When Oᵢ[0] in alpha-PbO2-type germanium(IV) oxide (24-atom cell, O-rich) is calculated with PBE+D3 (remark: doubtful: it includes the strain energy of another functional's geometry), the formation energy is 4.6 eV.
We ran DFT-PBEsol on Hf_Nb[0] in hafnium titanium niobium nitride HfTi₂Nb₂N₅ (space group C2/m) (30-atom cell, from the pure elements) (remark: doubtful) and found that its formation energy is -1.5 eV.